Calculated properties

compound & symmetry & method & magnetic moment [μB per atom] \\
\hline
trigonal KLiIrBr$_{6}$ & P-31c & r2SCAN+rVV10 & 0.11 \\
orthorhombic Ba$_{2}$MnSnSe$_{5}$ & Cmc2$_{1}$ & r2SCAN+rVV10 & 0.00 \\
orthorhombic BaCo$_{2}$Al$_{3}$ & Cmcm & r²SCAN & 0.00 \\
Rb2CoCl5 & P2/m & r2SCAN+U+rVV10 & 0.00 \\